Relaxed structures from a DFT study of Cu substituting for Ni at the (111) twin boundary in MnP-type NiSi

They can include metastable forms and reference structures, such as a clean host or a free molecule. Learned potentials proposed many of the starting structures, and made any amorphous part.

A slab (CuNi119Si120), relaxed in r2SCAN with the first 42 atoms held:
240
Lattice="10.3848 6.2326 0 -7.9396 6.2326 0 0 0 37.08" pbc="T T F"
Si -6.46 6.604 17.323
Si -0.352 6.603 17.323
Si 5.756 6.603 17.323
Ni -4.723 5.061 17.432
Ni 1.385 5.062 17.432
Ni 7.494 5.061 17.432
Si -2.501 4.282 17.643
Si 3.607 4.282 17.643
Si 1.776 10.515 17.643
Ni 2.162 2.571 17.686
Si -0.055 3.265 17.675
Ni 0.33 8.804 17.686
Ni 6.438 8.804 17.686
Si -1.886 9.498 17.675
Si 4.222 9.498 17.675
Si -4.05 7.264 17.844
Si 2.059 7.263 17.844
Si 8.167 7.263 17.844
Ni 0.085 1.333 18.978
Ni -0.811 5.036 18.977
Ni 5.298 5.035 18.977
Ni -1.746 7.565 18.978
Ni 4.362 7.565 18.978
Ni 3.466 11.268 18.977
Si -4.04 7.27 20.108
Si 2.068 7.269 20.108
Si 8.176 7.269 20.108
Ni 2.168 2.575 20.275
Si -0.048 3.268 20.272
Si -2.494 4.283 20.309
Si 3.614 4.283 20.309
Ni 0.337 8.808 20.275
Ni 6.445 8.808 20.275
Si -1.879 9.5 20.272
Si 4.229 9.5 20.272
Si 1.783 10.516 20.309
Ni -4.713 5.064 20.511
Ni 1.395 5.064 20.511
Ni 7.504 5.064 20.511
Si -6.449 6.605 20.629
Si -0.341 6.605 20.629
Si 5.767 6.605 20.629
Ni -0.952 0.998 6.487
Cu -2.801 7.223 6.455
Ni 3.286 7.237 6.483
Ni 4.4 4.957 6.844
Ni -1.719 4.878 6.859
Ni 2.577 11.144 6.86
Si -5.631 5.242 7.176
Si 6.59 5.236 7.179
Si 0.462 5.273 7.164
Si 0.732 1.925 7.518
Si -1.803 2.784 7.466
Si 4.323 2.872 7.507
Si 4.98 8.129 7.527
Si -1.1 8.236 7.543
Si 2.492 9.045 7.472
Ni -3.968 3.613 7.612
Ni 2.146 3.662 7.595
Ni 0.354 9.906 7.624
Ni -5.034 7.369 7.859
Ni 1.026 7.383 7.858
Ni 7.135 7.356 7.873
Si -3.373 5.757 8.059
Si 2.739 5.829 8.055
Si 8.869 5.837 8.06
Ni -7.133 6.224 8.803
Ni -1.064 6.233 8.777
Ni 5.07 6.206 8.829
Ni -0.147 3.718 8.889
Ni 4.136 9.933 8.915
Ni 5.985 3.732 8.957
Si -4.023 4.01 9.798
Si 2.083 4.025 9.785
Si 0.274 10.276 9.806
Ni -2.251 2.533 9.916
Ni 3.851 2.537 9.922
Ni 2.015 8.769 9.912
Si 0.009 1.769 10.101
Si -5.474 6.993 10.114
Si 0.621 6.986 10.097
Si 6.744 6.991 10.118
Si -1.832 7.985 10.105
Si 4.276 7.985 10.113
Ni -3.241 6.216 10.309
Ni 2.862 6.219 10.314
Ni 8.989 6.23 10.321
Si -1.51 4.678 10.469
Si 4.582 4.673 10.499
Si 2.767 10.907 10.476
Ni -5.392 4.994 11.282
Ni 0.716 4.996 11.279
Ni 6.821 4.997 11.284
Ni 1.691 2.503 11.528
Ni -0.145 8.733 11.523
Ni 5.966 8.732 11.535
Si -2.159 2.818 12.205
Si 3.947 2.816 12.212
Si 2.114 9.046 12.202
Ni -0.443 1.297 12.438
Ni -2.277 7.524 12.436
Ni 3.83 7.524 12.44
Si -3.676 5.759 12.601
Si 2.432 5.758 12.605
Si 8.541 5.763 12.604
Si -6.137 6.749 12.669
Si -0.03 6.75 12.666
Si 6.079 6.747 12.673
Ni -1.428 4.985 12.786
Ni 4.68 4.983 12.801
Ni 2.848 11.216 12.787
Si 0.281 3.456 13.023
Si -1.55 9.684 13.024
Si 4.554 9.685 13.025
Ni -3.561 3.759 13.735
Ni 2.546 3.76 13.739
Ni 0.717 9.992 13.733
Ni -4.41 7.507 13.99
Ni 1.696 7.508 13.988
Ni 7.806 7.509 13.99
Si -0.322 1.559 14.729
Si -2.155 7.789 14.73
Si 3.953 7.789 14.731
Ni -6.545 6.264 14.979
Ni -0.437 6.265 14.98
Ni 5.672 6.264 14.982
Si -1.845 4.519 15.082
Si 4.261 4.518 15.089
Si 2.431 10.751 15.083
Si -4.31 5.503 15.17
Si 1.797 5.506 15.171
Si 7.906 5.504 15.17
Ni 0.404 3.722 15.308
Ni -1.428 9.954 15.306
Ni 4.679 9.954 15.307
Si 2.115 2.201 15.48
Si 0.284 8.435 15.479
Si 6.392 8.434 15.48
Ni -1.718 2.548 16.218
Ni -3.549 8.779 16.22
Ni 2.558 8.78 16.219
Ni -2.574 6.266 16.494
Ni 3.535 6.267 16.496
Ni 9.643 6.267 16.494
Ni -2.56 6.27 21.451
Ni 3.548 6.27 21.451
Ni 9.656 6.27 21.451
Ni -1.707 2.551 21.734
Ni -3.539 8.784 21.734
Ni 2.569 8.784 21.734
Si 2.127 2.2 22.477
Si 0.296 8.433 22.477
Si 6.404 8.433 22.477
Ni 0.418 3.721 22.634
Ni -1.414 9.954 22.634
Ni 4.695 9.954 22.634
Si -4.3 5.506 22.773
Si 1.808 5.506 22.773
Si 7.917 5.506 22.773
Si -1.832 4.523 22.87
Si 4.276 4.523 22.87
Si 2.445 10.756 22.87
Ni -6.535 6.267 22.979
Ni -0.427 6.267 22.979
Ni 5.681 6.267 22.979
Si -0.311 1.56 23.217
Si -2.143 7.793 23.217
Si 3.965 7.793 23.217
Ni -4.397 7.506 23.961
Ni 1.711 7.505 23.961
Ni 7.819 7.506 23.961
Ni -3.55 3.762 24.211
Ni 2.558 3.762 24.211
Ni 0.726 9.995 24.211
Si 0.297 3.451 24.923
Si -1.535 9.684 24.923
Si 4.574 9.684 24.923
Ni -1.417 4.989 25.171
Ni 4.691 4.989 25.171
Ni 2.86 11.222 25.171
Si -3.661 5.759 25.341
Si 2.447 5.759 25.341
Si 8.555 5.759 25.341
Si -6.113 6.743 25.293
Si -0.005 6.743 25.293
Si 6.103 6.743 25.293
Ni -0.423 1.291 25.507
Ni -2.254 7.524 25.507
Ni 3.854 7.524 25.507
Si -2.145 2.816 25.722
Si 3.963 2.816 25.722
Si 2.132 9.049 25.722
Ni 1.708 2.499 26.434
Ni -0.124 8.731 26.433
Ni 5.984 8.731 26.433
Ni -5.367 4.979 26.662
Ni 0.741 4.979 26.662
Ni 6.849 4.979 26.662
Si -1.504 4.682 27.48
Si 4.604 4.681 27.48
Si 2.773 10.914 27.48
Ni -3.214 6.214 27.618
Ni 2.894 6.213 27.618
Ni 9.002 6.213 27.618
Si 0.032 1.73 27.831
Si -1.8 7.963 27.831
Si 4.308 7.963 27.831
Si -5.476 6.953 27.867
Si 0.633 6.953 27.867
Si 6.741 6.953 27.867
Ni -2.243 2.5 27.985
Ni 3.865 2.501 27.985
Ni 2.034 8.733 27.985
Si -3.956 4.055 28.172
Si 2.153 4.056 28.172
Si 0.321 10.288 28.172
Ni -0.108 3.717 28.952
Ni 6 3.717 28.951
Ni 4.168 9.949 28.951
Ni -7.187 6.204 29.249
Ni -1.079 6.204 29.25
Ni 5.029 6.204 29.249
Si -3.225 5.888 30.005
Si 2.884 5.889 30.007
Si 8.992 5.889 30.006
Ni -5.086 7.359 30.094
Ni 1.022 7.359 30.094
Ni 7.13 7.359 30.094
Si -1.766 2.76 30.346
Si 4.341 2.761 30.346
Ni -3.909 3.617 30.337
Ni 2.199 3.617 30.337
Si 2.51 8.993 30.346
Ni 0.368 9.85 30.337
Si 0.617 1.975 30.392
Si -1.215 8.208 30.392
Si 4.893 8.207 30.392
Si -5.509 5.211 30.597
Si 0.6 5.212 30.597
Si 6.708 5.212 30.597

A slab (CuNi119Si120), relaxed in r2SCAN with the first 42 atoms held:
240
Lattice="10.3848 6.2326 0 -7.9396 6.2326 0 0 0 37.08" pbc="T T F"
Si -6.46 6.604 17.323
Si -0.352 6.603 17.323
Si 5.756 6.603 17.323
Ni -4.723 5.061 17.432
Ni 1.385 5.062 17.432
Ni 7.494 5.061 17.432
Si -2.501 4.282 17.643
Si 3.607 4.282 17.643
Si 1.776 10.515 17.643
Ni 2.162 2.571 17.686
Si -0.055 3.265 17.675
Ni 0.33 8.804 17.686
Ni 6.438 8.804 17.686
Si -1.886 9.498 17.675
Si 4.222 9.498 17.675
Si -4.05 7.264 17.844
Si 2.059 7.263 17.844
Si 8.167 7.263 17.844
Ni 0.085 1.333 18.978
Ni -0.811 5.036 18.977
Ni 5.298 5.035 18.977
Ni -1.746 7.565 18.978
Ni 4.362 7.565 18.978
Ni 3.466 11.268 18.977
Si -4.04 7.27 20.108
Si 2.068 7.269 20.108
Si 8.176 7.269 20.108
Ni 2.168 2.575 20.275
Si -0.048 3.268 20.272
Si -2.494 4.283 20.309
Si 3.614 4.283 20.309
Ni 0.337 8.808 20.275
Ni 6.445 8.808 20.275
Si -1.879 9.5 20.272
Si 4.229 9.5 20.272
Si 1.783 10.516 20.309
Ni -4.713 5.064 20.511
Ni 1.395 5.064 20.511
Ni 7.504 5.064 20.511
Si -6.449 6.605 20.629
Si -0.341 6.605 20.629
Si 5.767 6.605 20.629
Ni -0.966 0.99 6.488
Ni -2.777 7.21 6.491
Ni 3.337 7.225 6.553
Cu 4.352 4.892 6.76
Ni -1.709 4.883 6.862
Ni 2.573 11.138 6.859
Si 6.594 5.234 7.143
Si -5.632 5.244 7.187
Si 0.463 5.248 7.171
Si 0.712 1.919 7.521
Si -1.792 2.787 7.474
Si 4.329 2.758 7.489
Si -1.122 8.175 7.527
Si 4.997 8.205 7.547
Si 2.488 9.041 7.476
Ni 2.163 3.633 7.606
Ni -3.939 3.655 7.617
Ni 0.329 9.879 7.612
Ni -5.082 7.356 7.878
Ni 1.019 7.375 7.857
Ni 7.133 7.362 7.861
Si -3.355 5.819 8.056
Si 2.695 5.818 8.078
Si 8.853 5.817 8.052
Ni -7.157 6.211 8.813
Ni -1.049 6.215 8.801
Ni 5.037 6.224 8.76
Ni -0.142 3.704 8.909
Ni 5.978 3.715 8.924
Ni 4.138 9.957 8.935
Si -4.016 4.029 9.801
Si 2.09 4.021 9.791
Si 0.26 10.259 9.795
Ni -2.266 2.529 9.912
Ni 3.85 2.533 9.912
Ni 2.015 8.767 9.917
Si -0.003 1.754 10.106
Si -5.481 6.986 10.116
Si 0.631 6.982 10.105
Si 6.723 6.974 10.09
Si -1.827 7.986 10.111
Si 4.271 7.989 10.107
Ni -3.237 6.219 10.318
Ni 2.873 6.215 10.326
Ni 8.968 6.219 10.312
Si -1.513 4.668 10.476
Si 4.604 4.678 10.463
Si 2.754 10.906 10.491
Ni -5.394 4.992 11.284
Ni 0.716 4.989 11.281
Ni 6.828 4.99 11.287
Ni 1.689 2.497 11.528
Ni -0.141 8.728 11.53
Ni 5.964 8.725 11.524
Si -2.164 2.81 12.202
Si 3.949 2.815 12.202
Si 2.116 9.044 12.208
Ni -0.447 1.29 12.435
Ni -2.276 7.523 12.439
Ni 3.832 7.52 12.439
Si -3.676 5.757 12.605
Si 2.429 5.756 12.607
Si 8.543 5.758 12.606
Si -6.138 6.745 12.672
Si -0.03 6.742 12.667
Si 6.08 6.743 12.666
Ni -1.43 4.978 12.787
Ni 4.677 4.982 12.782
Ni 2.85 11.212 12.797
Si 0.278 3.449 13.023
Si -1.555 9.682 13.024
Si 4.558 9.679 13.022
Ni -3.56 3.756 13.736
Ni 2.547 3.756 13.734
Ni 0.714 9.99 13.736
Ni -4.411 7.506 13.989
Ni 1.695 7.505 13.988
Ni 7.804 7.506 13.989
Si -0.324 1.555 14.728
Si -2.155 7.789 14.73
Si 3.952 7.788 14.73
Ni -6.545 6.263 14.982
Ni -0.437 6.262 14.981
Ni 5.67 6.264 14.979
Si -1.846 4.517 15.084
Si 4.263 4.517 15.081
Si 2.429 10.75 15.086
Si -4.311 5.502 15.17
Si 1.797 5.502 15.17
Si 7.904 5.503 15.17
Ni 0.403 3.719 15.306
Ni -1.428 9.953 15.307
Ni 4.679 9.953 15.305
Si 2.115 2.2 15.479
Si 0.283 8.432 15.48
Si 6.391 8.433 15.479
Ni -1.718 2.547 16.219
Ni -3.549 8.78 16.218
Ni 2.558 8.779 16.219
Ni -2.575 6.266 16.494
Ni 3.534 6.265 16.494
Ni 9.642 6.266 16.494
Ni -2.56 6.271 21.451
Ni 3.548 6.27 21.451
Ni 9.656 6.271 21.451
Ni -1.708 2.552 21.734
Ni -3.539 8.785 21.734
Ni 2.569 8.785 21.734
Si 2.127 2.202 22.477
Si 0.295 8.435 22.477
Si 6.403 8.435 22.477
Ni 0.417 3.723 22.634
Ni -1.414 9.956 22.634
Ni 4.694 9.956 22.634
Si -4.301 5.509 22.773
Si 1.807 5.509 22.773
Si 7.916 5.509 22.773
Si -1.833 4.524 22.871
Si 4.275 4.525 22.87
Si 2.444 10.757 22.87
Ni -6.536 6.269 22.979
Ni -0.428 6.269 22.979
Ni 5.68 6.269 22.979
Si -0.312 1.562 23.218
Si -2.144 7.795 23.218
Si 3.964 7.795 23.218
Ni -4.399 7.509 23.961
Ni 1.71 7.509 23.961
Ni 7.818 7.509 23.961
Ni -3.552 3.765 24.211
Ni 2.556 3.765 24.211
Ni 0.724 9.998 24.211
Si 0.294 3.455 24.923
Si -1.537 9.688 24.923
Si 4.571 9.688 24.923
Ni -1.419 4.993 25.172
Ni 4.689 4.993 25.172
Ni 2.858 11.226 25.172
Si -3.663 5.763 25.342
Si 2.445 5.763 25.342
Si 8.553 5.763 25.342
Si -6.115 6.748 25.293
Si -0.007 6.747 25.293
Si 6.101 6.748 25.293
Ni -0.425 1.295 25.508
Ni -2.256 7.528 25.508
Ni 3.852 7.528 25.508
Si -2.147 2.821 25.723
Si 3.961 2.821 25.723
Si 2.129 9.053 25.723
Ni 1.705 2.504 26.434
Ni -0.126 8.736 26.434
Ni 5.982 8.736 26.434
Ni -5.37 4.984 26.663
Ni 0.738 4.984 26.663
Ni 6.846 4.984 26.663
Si -1.507 4.687 27.48
Si 4.601 4.687 27.48
Si 2.769 10.92 27.48
Ni -3.217 6.219 27.619
Ni 2.891 6.219 27.619
Ni 8.999 6.219 27.619
Si 0.029 1.736 27.831
Si -1.803 7.969 27.831
Si 4.305 7.969 27.831
Si -5.478 6.958 27.868
Si 0.63 6.958 27.868
Si 6.738 6.958 27.868
Ni -2.246 2.506 27.986
Ni 3.862 2.506 27.986
Ni 2.03 8.739 27.986
Si -3.959 4.061 28.173
Si 2.15 4.061 28.172
Si 0.318 10.293 28.172
Ni -0.111 3.723 28.952
Ni 5.997 3.723 28.952
Ni 4.165 9.956 28.952
Ni -7.191 6.21 29.25
Ni -1.082 6.21 29.25
Ni 5.026 6.21 29.25
Si -3.228 5.895 30.006
Si 2.88 5.894 30.005
Si 8.988 5.894 30.006
Ni -5.089 7.366 30.094
Ni 1.019 7.365 30.094
Ni 7.127 7.365 30.095
Si -1.769 2.766 30.347
Si 4.339 2.767 30.347
Ni -3.911 3.624 30.338
Ni 2.197 3.624 30.337
Si 2.507 8.999 30.347
Ni 0.365 9.856 30.337
Si 0.614 1.982 30.392
Si -1.218 8.213 30.392
Si 4.891 8.215 30.392
Si -5.512 5.218 30.598
Si 0.596 5.217 30.598
Si 6.704 5.218 30.598

A slab (CuNi119Si120), relaxed in r2SCAN with the first 42 atoms held:
240
Lattice="10.3848 6.2326 0 -7.9396 6.2326 0 0 0 37.08" pbc="T T F"
Si -6.46 6.604 17.323
Si -0.352 6.603 17.323
Si 5.756 6.603 17.323
Ni -4.723 5.061 17.432
Ni 1.385 5.062 17.432
Ni 7.494 5.061 17.432
Si -2.501 4.282 17.643
Si 3.607 4.282 17.643
Si 1.776 10.515 17.643
Ni 2.162 2.571 17.686
Si -0.055 3.265 17.675
Ni 0.33 8.804 17.686
Ni 6.438 8.804 17.686
Si -1.886 9.498 17.675
Si 4.222 9.498 17.675
Si -4.05 7.264 17.844
Si 2.059 7.263 17.844
Si 8.167 7.263 17.844
Ni 0.085 1.333 18.978
Ni -0.811 5.036 18.977
Ni 5.298 5.035 18.977
Ni -1.746 7.565 18.978
Ni 4.362 7.565 18.978
Ni 3.466 11.268 18.977
Si -4.04 7.27 20.108
Si 2.068 7.269 20.108
Si 8.176 7.269 20.108
Ni 2.168 2.575 20.275
Si -0.048 3.268 20.272
Si -2.494 4.283 20.309
Si 3.614 4.283 20.309
Ni 0.337 8.808 20.275
Ni 6.445 8.808 20.275
Si -1.879 9.5 20.272
Si 4.229 9.5 20.272
Si 1.783 10.516 20.309
Ni -4.713 5.064 20.511
Ni 1.395 5.064 20.511
Ni 7.504 5.064 20.511
Si -6.449 6.605 20.629
Si -0.341 6.605 20.629
Si 5.767 6.605 20.629
Ni -0.97 0.991 6.491
Ni -2.787 7.259 6.535
Ni 3.275 7.251 6.479
Ni -1.679 4.872 6.841
Ni 4.403 4.996 6.815
Ni 2.558 11.149 6.841
Si -5.638 5.157 7.138
Si 6.586 5.23 7.192
Si 0.489 5.264 7.168
Si 4.384 2.903 7.43
Si 0.664 1.987 7.519
Si -1.803 2.79 7.476
Si 4.979 8.132 7.518
Si -1.112 8.197 7.548
Si 2.489 9.057 7.476
Ni -3.958 3.609 7.612
Ni 2.177 3.654 7.602
Ni 0.336 9.891 7.628
Cu -5.064 7.4 7.782
Ni 1.03 7.383 7.86
Ni 7.136 7.354 7.874
Si -3.334 5.762 8.018
Si 2.751 5.837 8.058
Si 8.865 5.826 8.065
Ni -7.116 6.237 8.77
Ni -1.051 6.224 8.784
Ni 5.071 6.206 8.827
Ni -0.142 3.729 8.913
Ni 4.143 9.937 8.93
Ni 5.992 3.725 8.966
Si -4.019 4.029 9.792
Si 2.085 4.034 9.787
Si 0.278 10.276 9.81
Ni -2.259 2.539 9.918
Ni 3.84 2.539 9.893
Ni 2.018 8.771 9.914
Si 0.01 1.763 10.091
Si -5.489 6.988 10.147
Si 0.625 6.989 10.101
Si 6.742 6.991 10.12
Si -1.84 7.982 10.114
Si 4.277 7.982 10.113
Ni -3.257 6.223 10.284
Ni 2.866 6.22 10.318
Ni 8.984 6.23 10.322
Si -1.521 4.687 10.479
Si 4.585 4.67 10.497
Si 2.771 10.919 10.469
Ni -5.389 4.987 11.29
Ni 0.713 4.997 11.279
Ni 6.823 4.997 11.288
Ni 1.689 2.506 11.527
Ni -0.146 8.734 11.525
Ni 5.964 8.735 11.531
Si -2.161 2.82 12.206
Si 3.946 2.813 12.2
Si 2.115 9.049 12.203
Ni -0.445 1.298 12.433
Ni -2.277 7.523 12.436
Ni 3.83 7.524 12.439
Si -3.67 5.76 12.597
Si 2.43 5.758 12.606
Si 8.54 5.764 12.607
Si -6.139 6.75 12.674
Si -0.03 6.75 12.666
Si 6.077 6.749 12.674
Ni -1.425 4.985 12.794
Ni 4.679 4.982 12.798
Ni 2.846 11.217 12.786
Si 0.281 3.454 13.024
Si -1.553 9.683 13.026
Si 4.551 9.684 13.027
Ni -3.563 3.761 13.733
Ni 2.547 3.758 13.736
Ni 0.716 9.993 13.734
Ni -4.409 7.507 13.988
Ni 1.695 7.509 13.987
Ni 7.806 7.511 13.989
Si -0.323 1.558 14.727
Si -2.155 7.789 14.73
Si 3.952 7.789 14.731
Ni -6.544 6.265 14.979
Ni -0.436 6.264 14.981
Ni 5.671 6.264 14.983
Si -1.847 4.518 15.084
Si 4.262 4.518 15.087
Si 2.432 10.752 15.083
Si -4.31 5.504 15.17
Si 1.798 5.505 15.171
Si 7.906 5.505 15.171
Ni 0.404 3.722 15.307
Ni -1.428 9.954 15.308
Ni 4.68 9.954 15.308
Si 2.116 2.201 15.479
Si 0.284 8.434 15.479
Si 6.393 8.435 15.479
Ni -1.717 2.547 16.219
Ni -3.549 8.78 16.219
Ni 2.558 8.78 16.218
Ni -2.574 6.267 16.494
Ni 3.534 6.266 16.495
Ni 9.643 6.267 16.493
Ni -2.56 6.27 21.451
Ni 3.548 6.27 21.451
Ni 9.656 6.27 21.451
Ni -1.707 2.551 21.734
Ni -3.539 8.784 21.734
Ni 2.57 8.784 21.734
Si 2.128 2.2 22.477
Si 0.296 8.433 22.477
Si 6.404 8.433 22.477
Ni 0.418 3.721 22.634
Ni -1.413 9.954 22.634
Ni 4.695 9.954 22.634
Si -4.299 5.506 22.773
Si 1.809 5.506 22.773
Si 7.917 5.506 22.773
Si -1.832 4.523 22.87
Si 4.276 4.523 22.87
Si 2.445 10.756 22.87
Ni -6.535 6.266 22.979
Ni -0.427 6.266 22.979
Ni 5.682 6.267 22.978
Si -0.311 1.56 23.217
Si -2.143 7.793 23.217
Si 3.966 7.793 23.217
Ni -4.397 7.505 23.961
Ni 1.711 7.505 23.961
Ni 7.819 7.505 23.961
Ni -3.55 3.762 24.211
Ni 2.558 3.762 24.211
Ni 0.726 9.994 24.211
Si 0.297 3.451 24.923
Si -1.534 9.684 24.923
Si 4.574 9.684 24.923
Ni -1.416 4.989 25.171
Ni 4.692 4.989 25.171
Ni 2.86 11.221 25.171
Si -3.661 5.759 25.341
Si 2.447 5.759 25.341
Si 8.555 5.759 25.341
Si -6.113 6.743 25.293
Si -0.005 6.743 25.293
Si 6.104 6.742 25.293
Ni -0.422 1.291 25.507
Ni -2.254 7.523 25.507
Ni 3.855 7.523 25.507
Si -2.145 2.816 25.722
Si 3.963 2.816 25.722
Si 2.132 9.049 25.722
Ni 1.708 2.498 26.434
Ni -0.123 8.731 26.434
Ni 5.985 8.731 26.434
Ni -5.367 4.978 26.662
Ni 0.741 4.978 26.662
Ni 6.849 4.978 26.662
Si -1.504 4.681 27.48
Si 4.604 4.681 27.48
Si 2.773 10.914 27.48
Ni -3.214 6.213 27.618
Ni 2.894 6.213 27.618
Ni 9.002 6.213 27.618
Si 0.032 1.73 27.831
Si -1.8 7.962 27.831
Si 4.309 7.962 27.831
Si -5.475 6.952 27.867
Si 0.633 6.952 27.867
Si 6.741 6.952 27.867
Ni -2.243 2.5 27.985
Ni 3.865 2.5 27.985
Ni 2.034 8.733 27.985
Si -3.955 4.055 28.172
Si 2.153 4.055 28.172
Si 0.321 10.288 28.172
Ni -0.108 3.716 28.952
Ni 6 3.716 28.952
Ni 4.169 9.949 28.952
Ni -7.187 6.203 29.25
Ni -1.079 6.204 29.25
Ni 5.029 6.203 29.25
Si -3.224 5.888 30.005
Si 2.884 5.888 30.006
Si 8.992 5.888 30.005
Ni -5.085 7.359 30.094
Ni 1.023 7.359 30.094
Ni 7.131 7.359 30.094
Si -1.766 2.76 30.346
Si 4.342 2.76 30.346
Ni -3.908 3.617 30.337
Ni 2.2 3.617 30.337
Si 2.511 8.993 30.346
Ni 0.369 9.849 30.337
Si 0.617 1.975 30.392
Si -1.214 8.207 30.392
Si 4.894 8.207 30.392
Si -5.508 5.211 30.598
Si 0.6 5.211 30.597
Si 6.708 5.211 30.597
